r2SCAN predicts that LaFe$_4$As$_2$ [P4$_2$/mnm, tetragonal] has a formation energy of -0.42 eV atom⁻¹. r2SCAN gives RuScMg₂O₆ [P1] a formation energy of -2.52 eV atom⁻¹. r2SCANh predicts that CaBe$_4$O$_5$ [C2, monoclinic] has a formation energy of -2.97 eV atom⁻¹. r2SCAN+U gives KNiFeF6 [P312] a formation energy of -2.65 eV atom⁻¹. r2SCAN+D4 gives SCl$_3$ [P-1, triclinic] a formation energy of -0.23 eV atom⁻¹. r2SCAN gives Mn4PdPt [P4/mmm] a formation energy of -0.44 eV atom⁻¹. r2SCAN gives KIn$_3$Sn [P4/nmm, tetragonal] a formation energy of -0.25 eV atom⁻¹. r2SCAN predicts that Rb$_2$BaTa$_2$O$_7$ [I4/mmm, tetragonal] has a formation energy of -2.97 eV atom⁻¹. r2SCAN predicts that La$_2$Co$_3$Ga [R-3m, rhombohedral] has a formation energy of -0.07 eV atom⁻¹. PBE gives Sr$_5$Ge$_3$ [I4/mcm, tetragonal] a formation energy of -0.56 eV atom⁻¹. r2SCAN+rVV10 gives Rb$_5$NaSe$_3$ [Amm2, orthorhombic] a formation energy of -1.26 eV atom⁻¹. r2SCAN gives NbPtB [Cmcm, orthorhombic] a formation energy of -0.77 eV atom⁻¹.